* MgCd2ZnTe2S2 (P1, triclinic): DFT (LDA) (remark: doubtful: it includes the strain energy of another functional's geometry) enthalpy of mixing ΔH_mix from the I-4 end members MgCd2ZnTe4 and MgCd2ZnS4 24.60 meV/atom